DFT results

Compound; Space group; Case; Functional; Remark; Result
Pb2ZrTiO6; Amm2; (010) surface, 16.0 Å film; r2SCAN meta-GGA; -; conduction band minimum below the vacuum level 2.8 eV
Ga₄PN₃; #215; sulfur-on-nitrogen substitution (S_N), 1/12 substitution; r2SCAN+SOC; doubtful: it includes the strain energy of another functional's geometry; substitution energy E_sub -0.4 eV
MoSSe; -; chlorine-on-selenium substitution (Cl_Se) in a sheet, 25% Cl doping; DFT (PBEsol); doubtful: the moment doesn't fit the electron count, so bands are partly filled on this k-mesh; "total spin moment per cell 0.520 μB; max. atomic spin moment m_s 0.149 μB"
AlSc2N3; Immm; -; PET-MAD-S 1.6 (machine-learned potential); -; heat of formation -1.9 eV/atom
Ta₄Co₂N; #227; neutral tantalum on the cobalt site (Ta_Co), calculated in a cell of 28 atoms; r2SCAN meta-GGA; -; DOS within ~0.4 eV of E_F 0.812 states/eV per atom
Ge2PBr; Pmn21; sheet, 1 layer; DFT-LDA; -; VBM depth below vacuum 5.5 eV
orthorhombic manganese phosphide; -; (001) slab, 8.8 Å thick film; DFT-LDA; doubtful: it includes the strain energy of another functional's geometry; γ_surf 2.7 J/m²
Bi2Sb4Te9; Cm; sheet, 2 layers; r2SCAN+D3(BJ); doubtful; VBM depth below vacuum 5.0 eV